ordered Sn0.5Ge0.5 in P63/mmc, No. 194 (under 6 GPa pressure) was studied in PBEsol, where its DOS near EF (about ±0.2 eV) equals 0.465 states/eV per atom, its average band velocity magnitude at EF equals 11.60 10⁵ m/s and its relative enthalpy ΔH vs. the Pmma polymorph equals -93.16 meV/atom.
Within PBEsol, VSc4N5 in R-3m, No. 166 is found to have a DOS near EF (about ±0.2 eV) of 0.193 states/eV per atom.